First-principles data

B on N's site in BN (F-43m) (charge +1, spin 1/2, about Cs symmetry, nucleus: N with 4 B at 1.52 to 1.58 Å, 2.64 Å from the atom with the most spin, mean of 2 alike) was studied in DD-PBE0 on HSE06 geometries (remark: the ground state is unsure), where its isotropic ¹⁴N hyperfine coupling a equals 3.76 MHz, its axial ¹⁴N hyperfine coupling b (A∥ = a + 2b) equals 2.58 MHz and its net spin on the atom (in its Voronoi cell) equals 0.036 electrons. Within DD-PBE0 on HSE06 geometries, Ca on Al's site next to Li on Al's site in wurtzite AlN (P63mc) (charge 0, spin 1/2, about C1 symmetry, nucleus: N with 1 N at 1.39 Å, 2 Al at 1.99 to 2.01 Å, 1 Li at 2.04 Å and 1 Ca at 2.48 Å, with the most spin) is found to have an isotropic ¹⁴N hyperfine coupling a of 16.8 MHz, an axial ¹⁴N hyperfine coupling b (A∥ = a + 2b) of 21.5 MHz and a net spin on the atom (in its Voronoi cell) of 0.406 electrons. The O<sub>N</sub>-Li<sub>Ga</sub> associate in hexagonal gallium nitride (charge +1, spin 1, about C1 symmetry, nucleus: N with 3 Ga at 1.90 to 1.92 Å and 1 Li at 1.94 Å, 3.35 Å from the atom with the most spin) was studied in DD-PBE0 on HSE06 geometries, where its isotropic ¹⁴N hyperfine coupling a equals 3.88 MHz, its axial ¹⁴N hyperfine coupling b (A∥ = a + 2b) equals 2.59 MHz, its quadrupole coupling eQVzz/h of ¹⁴N equals -1.20 MHz and its net spin on the atom (in its Voronoi cell) equals 0.111 electrons. Within PBEsol on HSE06 geometries, Tc on Si's site in β-Si3N4 (P63/m) (charge 0, spin 1/2, about Cs symmetry, nucleus: N with 2 Si at 1.70 to 1.72 Å and 1 Tc at 1.87 Å, 1.87 Å from the atom with the most spin) is found to have an isotropic ¹⁴N hyperfine coupling a of -1.97 MHz, an axial ¹⁴N hyperfine coupling b (A∥ = a + 2b) of -0.27 MHz, a quadrupole coupling eQVzz/h of ¹⁴N of 0.71 MHz and a net spin on the atom (in its Voronoi cell) of 0.005 electrons.